PET-MAD-S 1.6 (machine-learned potential) run on ordered Al0.75Ga0.25Te (space group Pm-3m) finished: formation energy per atom = -0.29 eV per atom
OFR2 run on Ge1 In2 Pd3 (space group P6/mmm) finished: formation energy per atom = -0.34 eV per atom
r2SCAN-L run on Cu1 H6 Ir1 K2 (space group P-3m1) finished: formation energy per atom = -0.34 eV per atom
DFT (r2SCAN) run on S2 Sb1 Sc1 (space group P1) finished: formation energy per atom = -1.42 eV per atom